| Formula | Space group | Functional | Bulk modulus B0 [GPa] |
|---|---|---|---|
| Lu2Cu2O5 | Pna21 | r²SCAN | 140 |
| Ni9ScLa2 | R-3m | r²SCAN | 131 |
| Zn3(PO4)2 | P21/c | r²SCAN | 88 |
| TaCl4 | C2/m | r²SCAN+rVV10 | 20 |
| Sr2Pd2Pt2P3 | I-4m2 | r²SCAN | 118 |
| YFe4Al | F-43m | r²SCAN | 81 |
| Al4MnLa | Pmma | r²SCAN | 72 |
| Pd2AuTe4 | C2/m | r²SCAN+rVV10 | 73 |